W2IrRu [I4/mmm, tetragonal]
functional: MACE-MPA-0 (machine-learned potential)
shear modulus (Hill average): 172.2 GPa
Young's modulus (Hill average): 436.4 GPa
elastic constant C11: 501.0 GPa
elastic constant C12: 240.3 GPa
elastic constant C13: 195.3 GPa
elastic constant C33: 549.7 GPa